DFT results

hexagonal Al$_{12}$Pd$_7$Y$_2$ [P-6] | linear response in LDA | highest Stoner factor: 0.27
rhombohedral CNTi$_2$ [R-3m] | linear response in LDA | highest Stoner factor: 0.38
Sc4SbTe3 [Cmmm] | linear response in LDA | highest Stoner factor: 0.46